1. rhombohedral Sr₂AuAl (space group R3m): MS0 density of electronic states g(E) within roughly 0.2 eV on either side of the Fermi level 0.851 states/eV per atom
2. tetragonal Zr₄RuRh (space group P4/mmm): r2SCAN+SOC density of electronic states g(E) within roughly 0.2 eV on either side of the Fermi level 0.740 states/eV per atom
3. trigonal FeCo₅(10-10) (space group P-3m1), 6.8 Å thick film: HSE12s (remark: doubtful: the cells may differ in a second way, such as a distortion that only some of them made, so their differences needn't come from the stated change) density of electronic states g(E) within roughly 0.2 eV on either side of the Fermi level 0.259 states/eV per atom, spin polarization near EF -17.00 %, maximum site-projected spin moment 3.373 μ_B
4. Ni2AgSn4 (space group R-3m): BEEF-vdW density of electronic states g(E) within roughly 0.2 eV on either side of the Fermi level 0.388 states/eV per atom
5. tetragonal Y₄ScAu₅(110) (space group P4/mmm), 7.4 Å thick film: DFT (r2SCAN) density of electronic states g(E) within roughly 0.2 eV on either side of the Fermi level 0.824 states/eV per atom
6. NiSnBi, thin (11-20)-oriented layer, ~8 Å thick, indexed on the ordered crystal's axes, outermost Sn replaced by Sb: hybrid DFT (HSE06) (remark: doubtful) density of electronic states g(E) within roughly 0.2 eV on either side of the Fermi level 0.324 states/eV per atom
7. tetragonal Fe₅Pt₂Pd₂Ni (space group P4mm): DFT (PBEsol) density of electronic states g(E) within roughly 0.2 eV on either side of the Fermi level 0.678 states/eV per atom, spin polarization near EF -48.89 %, G_VRH 100.6 GPa, Hill-averaged Young's modulus 260.8 GPa, c11 411.9 GPa, c12 75.72 GPa
8. orthorhombic FeCo₅Ni₁₂(100) (space group Cmmm), 10.4 Å thick film: DFT (r2SCAN) density of electronic states g(E) within roughly 0.2 eV on either side of the Fermi level 0.898 states/eV per atom, spin polarization near EF -74.26 %, maximum site-projected spin moment 3.066 μ_B
9. tetragonal ScTa₂Ga₄(101) (space group I4/mmm), 8.4 Å thick film: r2SCAN-L density of electronic states g(E) within roughly 0.2 eV on either side of the Fermi level 0.646 states/eV per atom
10. tetragonal Hf₂ZrCo₃ (space group P4/mmm): DFT (r2SCAN) density of electronic states g(E) within roughly 0.2 eV on either side of the Fermi level 0.446 states/eV per atom, spin polarization near EF 59.82 %
11. hexagonal MgTi₅ (space group P-6m2): hybrid DFT (HSE06) density of electronic states g(E) within roughly 0.2 eV on either side of the Fermi level 0.522 states/eV per atom
12. rhombohedral CoNiAl₆(11-20) (space group R3m), 6.9 Å thick film: DFT (PBEsol) density of electronic states g(E) within roughly 0.2 eV on either side of the Fermi level 0.690 states/eV per atom, spin polarization near EF -26.84 %, maximum site-projected spin moment 1.546 μ_B
13. TaPt, thin (110)-oriented layer, ~9 Å thick ({11-22} of the parent hexagonal lattice), outermost Pt replaced by Ni: DFT (PBEsol) density of electronic states g(E) within roughly 0.2 eV on either side of the Fermi level 0.841 states/eV per atom
14. tetragonal YPt₂Cu₂(100) (space group I4/mmm), 5.6 Å thick film: mTASK (remark: doubtful) density of electronic states g(E) within roughly 0.2 eV on either side of the Fermi level 0.185 states/eV per atom
15. trigonal CrWCN(11-20) (space group P3m1), 4.2 Å thick film: DFT (PBEsol) density of electronic states g(E) within roughly 0.2 eV on either side of the Fermi level 0.678 states/eV per atom, spin polarization near EF 14.39 %, maximum site-projected spin moment 0.403 μ_B
16. monoclinic Nb₂WMo₆(110) (space group C2/m), 8.4 Å thick film: hybrid DFT (HSE06) density of electronic states g(E) within roughly 0.2 eV on either side of the Fermi level 0.623 states/eV per atom
17. tetragonal LaRu₂Si₂N(100) (space group I4/mmm), 4.1 Å thick film: DFT (PBEsol) (remark: doubtful) density of electronic states g(E) within roughly 0.2 eV on either side of the Fermi level 0.490 states/eV per atom
18. V3B4 (space group Immm), (010) surface, 7.5 Å film: DFT (PBEsol) density of electronic states g(E) within roughly 0.2 eV on either side of the Fermi level 0.697 states/eV per atom
19. orthorhombic TaNb₂W₂Mo(010) (space group Amm2), 4.5 Å thick film: r2SCAN+SOC density of electronic states g(E) within roughly 0.2 eV on either side of the Fermi level 1.182 states/eV per atom
20. tetragonal LaZrPd₂(110) (space group P4/mmm), 9.5 Å thick film: DFT-LDA (remark: doubtful) density of electronic states g(E) within roughly 0.2 eV on either side of the Fermi level 0.986 states/eV per atom
21. orthorhombic Sc₃NiZn₂(010) (space group Cmmm), 20.6 Å thick film: DFT (r2SCAN) density of electronic states g(E) within roughly 0.2 eV on either side of the Fermi level 0.734 states/eV per atom
22. NiBiTe (space group Pmn21), (110) surface, 12.7 Å film: DFT (PBEsol) density of electronic states g(E) within roughly 0.2 eV on either side of the Fermi level 0.584 states/eV per atom
23. Zr5MoRh4 (space group P4/mmm), (110) surface, 9.3 Å film: DFT-LDA (remark: doubtful) density of electronic states g(E) within roughly 0.2 eV on either side of the Fermi level 0.845 states/eV per atom
24. CaLa2Zn (space group P4mm), (110) surface, 10.3 Å film: DFT (r2SCAN) density of electronic states g(E) within roughly 0.2 eV on either side of the Fermi level 1.102 states/eV per atom